Calculated properties

[DFT (PBEsol)] Ag2GaAsSe4 (No. 82): directionally averaged hole effective mass (harmonic mean) = 0.599 m_e, median energy of optical excitations = 2.644 eV
[DFT (PBEsol)] Ge13Sn3 (No. 160): theoretical bandgap = 0.00 eV
[DFT (LDA)] Zn3Pb5Se4Te4 (No. 8) (remark: doubtful: it includes the strain energy of another functional's geometry): ΔH_f = -0.25 eV atom⁻¹
[HLE17] C2H4N2O2 (No. 14), at 3 GPa: theoretical bandgap = 4.11 eV